Computed values

Compound  Space group  System  expt.  Method  Remark  Result
IrPt6Pd  P4/mmm, no. 123  neutral iridium vacancy defect, simulation box of 32 atoms  -  DFT-r2SCAN  -  D(E) averaged from about 0.4 eV below to about 0.4 eV above EF 1.380 states/eV per atom
BaMgBiH(100)  P4/nmm, no. 129  7.1 Å thin film  -  HISS  -  theoretical band-gap energy 1.25 eV
zinc blende ZnS  -  boron replacing zinc, 1 in every 27 substituted  -  r2SCAN+D3(BJ)-ATM  doubtful  net magnetic moment of the simulation cell (spin only) 0.250 μB; maximum local spin moment 0.042 μB
KNaSmNbO5  P4/nmm  (100) surface, 5.6 Å film  -  DFT-PBEsol  -  mean nearest-neighbor separation 2.076 Å; separation of the film's two opposite outermost atomic planes 4.609 Å; separation of the closest pair of atoms 1.833 Å
FeCoAl2  P4/mmm, no. 123  mercury replacing aluminum, +2.25% equibiaxial strain parallel to (001), Hg doping level 5%  -  DFT-PBEsol  -  unit-cell parameter a 2.894 Å; c-axis length 5.625 Å; mean dopant-site bond length (CN = 14) 2.699 Å; relative variation of the volume per atom 0.881 %
HNiOCl(11-20)  P63mc, no. 186  8.3 Å thin film  -  r2SCAN+rVV10  -  theoretical band-gap energy 1.82 eV
InGaSe2Te2  P1, no. 1  -  -  DFT-PBEsol  -  hole eff. mass (directional harmonic avg.) 0.261 mₑ
MgPb2S2Se  P3m1, no. 156  chlorine replacing selenium, 1 in every 4 substituted  -  DFT-r2SCAN  -  unit-cell parameter a 4.012 Å; c-axis length 10.52 Å; mean dopant-site bond length (CN = 6) 2.979 Å; relative variation of the volume per atom -0.490 %
ZrTi3C2  P-3m1, no. 164  -  -  DFT-PBEsol  -  D(E) averaged from about 0.4 eV below to about 0.4 eV above EF 0.858 states/eV per atom
CoPdP  P4/nmm, no. 129  rhodium replacing cobalt, 1 in every 8 substituted  -  AM05  -  D(E) averaged from about 0.4 eV below to about 0.4 eV above EF 0.297 states/eV per atom
Al2O3  P21/c  (001) surface, 10.1 Å film  bulk Al2O3 (phase not stated): band gap = 9.0 eV  DFT-HSE06  -  theoretical band-gap energy 4.23 eV
PbCO2Cl  C2/m, no. 12  iodine replacing chlorine, 1 in every 8 substituted  -  DD-RSH-CAM  -  theoretical widest gap in the density of states around EF 5.165 eV; theoretical electronic gap between occupied and empty levels 5.165 eV
CoNi3Cu2(11-20)  P3m1, no. 156  3.7 Å thin film  -  HISS  doubtful: it includes the strain energy of another functional's geometry  specific surface energy 1.39 J/m²
InAlGa2As2Sb2  Cm, no. 8  -  -  DFT-HSE06  -  volume per atom 27.2 Å3/atom
Mg6ZnIn2  P-62m, no. 189  neutral indium vacancy defect, simulation box of 27 atoms  -  HSEsol  -  D(E) averaged from about 0.4 eV below to about 0.4 eV above EF 0.321 states/eV per atom
IrPtPd2Ge4  Pm, no. 6  -  -  DFT-r2SCAN  -  volume per atom 16.0 Å3/atom